DD-PBE0 on HSE06 geometries predicts that $\mathrm{Pb_{Ga}}$ in β-gallium(III) oxide (charge 0, spin 1/2, on the Ga site with 6 O at a mean 2.00 Å, about Cs symmetry, nucleus: Pb with 6 O at 2.19 to 2.35 Å, part of the defect and with the most spin) (remark: this charge is never the stable one; the isotropic part lacks core polarization) has an isotropic hyperfine splitting constant of ²⁰⁷Pb of 40424 MHz and a b for ²⁰⁷Pb (A∥ = a + 2b) of -11.8 MHz.